When Mg2NiAu (Fm-3m) is calculated with HSE, the average DOS within approximately ±0.2 eV of the Fermi level is 0.327 states/eV per atom, the mean Fermi speed is 10.70 10⁵ m/s, the VRH shear modulus G is 26.19 GPa, the Hill-averaged Young's modulus is 71.70 GPa, the C$_{11}$ is 98.91 GPa and the C$_{12}$ is 87.32 GPa.

We ran r²SCAN on SrMg5 (P6/mmm) and found that its average DOS within approximately ±0.2 eV of the Fermi level is 0.540 states/eV per atom.

When tetragonal perovskite SrRuO$_{3}$ (I4/mcm) (+1% (110) biaxial strain) is calculated with r²SCAN, the average DOS within approximately ±0.2 eV of the Fermi level is 0.263 states/eV per atom, the spin polarization near E$_{F}$ is -86.13 %, the largest atomic spin magnetic moment is 1.249 Bohr magnetons, the strain energy is 2.903 meV atom⁻¹ and the average in-plane stress (σ$_{xx}$ + σ$_{yy}$)/2 (tensile > 0) is 3.777 GPa. Experiment gives unstrained SrRuO3 (perovskite, Pnma) an ordered moment of 1.4 μB (for Ru, neutron diffraction).

When ordered Zr$_{0.25}$Ti$_{0.75}$Si (Cm) (+2% strain along [100], no Poisson relaxation) is calculated with GGA-PBEsol, the average DOS within approximately ±0.2 eV of the Fermi level is 0.380 states/eV per atom, the strain energy is 4.090 meV atom⁻¹ and the uniaxial normal stress (compression negative) is 4.231 GPa.

We ran HSE on Cu$_{3}$BS$_{4}$ (I$\bar{4}$2m) and found that its average DOS within approximately ±0.2 eV of the Fermi level is 0.505 states/eV per atom.

When HfTi3N4 (Pmmm) is calculated with r2SCAN+SOC, the average DOS within approximately ±0.2 eV of the Fermi level is 0.383 states/eV per atom.

When RuNiCu (I4mm) is calculated with rev-vdW-DF2, the average DOS within approximately ±0.2 eV of the Fermi level is 1.251 states/eV per atom and the mean Fermi speed is 2.803 10⁵ m/s.

We ran rev-vdW-DF2 on Hf2TiVN (P4/mmm) and found that its average DOS within approximately ±0.2 eV of the Fermi level is 0.874 states/eV per atom.